Calculated properties

r2SCAN+rVV10 gives the etch step (*Ge)(*Si)(*SiH)GeH + H2O2(g) → (*Ge)(*SiH)GeH(OH) + *Si(OH) (H2O2 breaking the Ge-Si back bond) on hydrogen-passivated Si0.5Ge0.5(100)-2×1 surface with a single H bonded to every dimer atom (reacting Ge with initial Ge–H 1.54 Å, Ge–Si 2.40 and 2.46 Å and Ge–Ge 2.44 Å, 2.40 Å bond cleaved, 1.22 nm² supercell) (remark: one random arrangement of the alloy) a ZPE(product) − ZPE(separated reactants) of 0.05 eV.
r2SCAN+rVV10 gives the reaction GaCl3(g) → GaCl2* + Cl* (dissociative adsorption; GaCl2 goes to the As atom and Cl to the Al atom) at two bonded surface atoms (bare Al and bare As) on clean AlAs(110) slab (cell area 1.36 nm²) (remark: other bonds change too) a ΔZPE_rxn (separated reactants → product) of 0.02 eV.
r2SCAN+rVV10 predicts that the etch step (*Si)2(*SiCl)SiCl + FNO(g) → (*Si)(*SiCl)SiClF + *Si(NO) (FNO breaking the Si-Si back bond) on Cl/Si(100)-(2×1) with Cl-Si-Si-Cl dimers (cell area 1.18 nm²) (remark: other bonds change too) has a ZPE(product) − ZPE(separated reactants) of 0.10 eV.
r2SCAN+rVV10 gives the reaction Cl(g) + H* → HCl(g) (abstraction by a radical) at a surface Si atom on hydrogen-covered (111) surface of silicon (cell area 1.15 nm²) (remark: other bonds change too) a change in zero-point energy from isolated reactants to isolated products of -0.03 eV.
r2SCAN+rVV10 gives the etch step (*O)2SiF2 + HCl(g) + NH3(g) → (*O)SiClF2 + *OH + NH3(g) (HCl breaking the Si-O back bond, with NH3 as the proton's relay; once the site has reacted with 1 HF) on α-cristobalite SiO2(101) surface with 4.9 single silanols/nm² (cell area 1.63 nm²) a zero-point contribution to ΔE_rxn from separated reactants to separated products of 0.13 eV.
r2SCAN+rVV10 predicts that the reaction Mg-O + H2 → Mg-H + H-O of one molecule with one Mg-O bond in glassy MgSiO3 (for one 1.99 Å bond chosen as representative, with 5 O around the Mg under attack and 1 Si plus 2 Mg around the leaving O, at 121° and 145° to the bond) (remark: a learned potential made the glass; other bonds change too; the attacked bond doesn't fully break) has a zero-point contribution to the energy of reaction (referenced to the isolated molecule and pristine glass) of 0.20 eV.
r2SCAN+rVV10 predicts that the etch step (*N)2(*NH)ZrF + HCl(g) → (*N)2ZrClF···*NH2 (HCl adding across the Zr-N back bond (to *NH); Zr in place of the reacting Si atom; the site also has a dative bond to *NH) on β-Si3N4(0001) with surface group densities of 6.0 nm⁻² for NH2 and 6.0 nm⁻² for NH (cell area 1.50 nm²) has a ZPE(product) − ZPE(separated reactants) of 0.19 eV.
r2SCAN+rVV10 gives the etch step (*Ge)(*GeH)2GeH + H(g) → Ge-H-Ge, with the radical bridging the two atoms whose bond has parted (H• breaking the Ge-Ge chain bond) on (110) surface of germanium with every outermost atom terminated by a single hydrogen atom (cell area 1.36 nm²) a ZPE(product) − ZPE(separated reactants) of 0.09 eV.
r2SCAN+rVV10 gives the etch step *NH + HI(g) → I (held as an anion, near the surface but with no covalent bond to it) + *NH-H (HI splitting its H-I bond) on NH2/H-terminated GaN(10-10) (one NH2 per surface Ga, one H per surface N) (cell area 0.99 nm²) (remark: other bonds change too) a ZPE(product) − ZPE(separated reactants) of 0.18 eV.
r2SCAN+rVV10 predicts that the etch step (*As)2(*AsH)InF → the surface without it + InF(g) (InF leaving; once the site has reacted with 1 HF) on clean InAs(110) (1.57 nm² supercell) has a zero-point correction to the reaction energy to the separated products of -0.05 eV.
r2SCAN+rVV10 gives the reaction Zr-O + HBr → Zr-Br + H-O of one molecule with one Zr-O bond in amorphous Zr2Al2O7 (at one 2.03 Å bond picked for a low transition state, with the attacked Zr bonded to 7 O, and the leaving O to 1 Al and 2 Zr at angles of 104° and 129° to the bond) (remark: a learned potential made the glass; other bonds change too; the molecule falls apart with no barrier; the attacked bond doesn't fully break) a zero-point contribution to the energy of reaction (referenced to the isolated molecule and pristine glass) of 0.18 eV.
r2SCAN+rVV10 predicts that the reaction Hf-O + HBr → Hf-Br + H-O of one molecule with one Hf-O bond in glassy Hf2Si2O5N2 (attack at Hf bearing 5 O and 2 N, one 2.27 Å bond chosen as representative, leaving O attached to 3 Hf with its other bonds 101° and 106° from it) (remark: a learned potential made the glass; other bonds change too; the molecule falls apart with no barrier; the attacked bond doesn't fully break) has a zero-point contribution to the energy of reaction (referenced to the isolated molecule and pristine glass) of 0.17 eV.
r2SCAN+rVV10 predicts that the reaction Si-O + HBr → Si-Br + H-O of one molecule with one Si-O bond in amorphous SiOₓ with x = 1.75 (modelled as Si40O70) (at one 1.62 Å bond picked as typical, with the attacked Si bonded to 4 O, and the leaving O to 2 Si at an angle of 127° to the bond) (remark: the glass is a bond-switching model; the attacked bond doesn't fully break) has a zero-point contribution to the energy of reaction (referenced to the isolated molecule and pristine glass) of 0.13 eV.
r2SCAN+rVV10 gives the etch step HCl(g) → Cl (on 2 Ga) + H (on 1 O) (HCl splitting its H-Cl bond, starting over Ga and O) on uncovered (010) surface of beta-phase Ga2O3 (cell area 1.37 nm²) (remark: the surface is metastable, as it has a lower form) a ZPE(product) − ZPE(separated reactants) of 0.16 eV.
r2SCAN+rVV10 gives the reaction SiH2Cl2 → SiH2Cl* + Cl* (dissociative adsorption) on clean Ta(110) (1.23 nm² supercell) (remark: other bonds change too) a ZPE contribution to the overall reaction energy, from the separated reactants to the product of -0.05 eV.
r2SCAN+rVV10 predicts that the etch step (*Si)CH3 → *SiH + CH2(g) (CH2 leaving; once the site has reacted with 2 H2) on 4H-SiC(000-1):H (1 H per top C) (cell area 0.98 nm²) (remark: may include the relief of strain in an etched pit; on the hexagonally stacked one of this polytype's two terraces) has a zero-point correction to the reaction energy to the separated products of -0.30 eV.
r2SCAN+rVV10 gives the reaction Mo(CO)6 → Mo(CO)5* + CO* (dissociative adsorption) on clean Ir(111) (1.02 nm² supercell) (remark: other bonds change too) a ZPE contribution to the overall reaction energy, from the separated reactants to the product of -0.02 eV.
r2SCAN+rVV10 predicts that the etch step (*Cl)3(*O)(*OH)ZrCl → the surface without it + ZrCl4(g) (ZrCl4 leaving; once the site has reacted with 4 HCl) on clean monoclinic ZrO2(001) surface (cell area 1.07 nm²) (remark: the surface is metastable, as it has a lower form) has a zero-point correction to the reaction energy to the separated products of -0.02 eV.
r2SCAN+rVV10 gives the reaction O-Sn(tBu)(NMe2)2* + H2O → O-Sn(tBu)(NMe2)(OH)* + HNMe2 (co-reactant's ligand exchange; following O-H* + Sn(tBu)(NMe2)3 → O-Sn(tBu)(NMe2)2* + HNMe2; the grafted Sn is bonded to one O of the surface) on hydroxylated rutile SnO2(110) with 4.7 terminal OH and 4.7 bridging OH per nm² (1.29 nm² supercell) (remark: other bonds change too; sensitive to the slab's thickness) a zero-point vibrational energy (ZPVE) correction to the reaction energy between separated reactants and separated products of 0.09 eV.
r2SCAN+rVV10 gives the ligand transfer F* + SiF2Cl2 → Cl* + SiF3Cl, which hands Cl to a top Hf atom (originally bonded to 5 F and 3 O) on surface-fluorinated monoclinic HfO2(-111) (F coverage: 18.3 atoms/nm²) (1.31 nm² supercell) (remark: other bonds change too; the product has a lower form; the starting site has a lower form; the surface is metastable, as it has a lower form) a zero-point vibrational energy correction to the overall reaction energy, separated reactants to separated products of 0.01 eV.